Simulation summary

the Ba3Mn2As2Te2(1 0 1) surface (#62) was studied in r2SCAN+rVV10, where its surface energy equals 0.56 J/m2.

NaSrP (P-62m) was studied in r2SCAN meta-GGA, where its volume equals 25.4 Å³/atom.